{"compound": "Cs5AgAs2", "space_group": "R-3m", "method": "PET-OMat-S+D3(BJ) (machine-learned potential)", "bulk modulus [GPa]": 15}
{"compound": "hexagonal SrPtO3", "space_group": "P6_322", "method": "PBEsol", "bulk modulus [GPa]": 98}
{"compound": "tetragonal VCoGe", "space_group": "I4mm", "method": "r2SCAN", "bulk modulus [GPa]": 205}
{"compound": "In2Zr2Se3S3", "space_group": "Pm", "method": "PBEsol", "bulk modulus [GPa]": 27}
{"compound": "Sr2Ag2CoO2Se2", "space_group": "I4/mmm", "method": "PBEsol", "bulk modulus [GPa]": 77}
{"compound": "Ti2Co3Si", "space_group": "P63/mmc", "method": "r2SCAN", "bulk modulus [GPa]": 222}
{"compound": "Ti3GeN2", "space_group": "P63/mmc", "method": "MACE-MPA-0 (machine-learned potential)", "bulk modulus [GPa]": 203}
{"compound": "monoclinic Sr2Zn2InGa5", "space_group": "C2", "method": "r2SCAN", "bulk modulus [GPa]": 55}
{"compound": "trigonal TiMoTaSe6", "space_group": "P3m1", "method": "rVV10", "bulk modulus [GPa]": 43}
{"compound": "orthorhombic PdTeSe", "space_group": "Pmn2_1", "method": "LDA", "bulk modulus [GPa]": 104}
{"compound": "BiScCl6", "space_group": "R-3", "method": "PBEsol", "bulk modulus [GPa]": 22}
{"compound": "monoclinic PdPt4", "space_group": "C2/m", "method": "EAM (force field)", "bulk modulus [GPa]": 283}
{"compound": "orthorhombic CdGeAs2", "space_group": "Ama2", "method": "MACE-MPA-0 (machine-learned potential)", "bulk modulus [GPa]": 47, "lab value": "CdGeAs2 (I-42d): bulk modulus 69.7 GPa"}
{"compound": "tetragonal Pd2AuSn", "space_group": "P4/mmm", "method": "optB88-vdW", "bulk modulus [GPa]": 138}
{"compound": "tetragonal Fe5Ge7", "space_group": "I4mm", "method": "MACE-MPA-0 (machine-learned potential)", "bulk modulus [GPa]": 95}
{"compound": "trigonal MgLaPt2Al2", "space_group": "P-3m1", "method": "PET-MAD-S 1.6 (machine-learned potential)", "bulk modulus [GPa]": 81}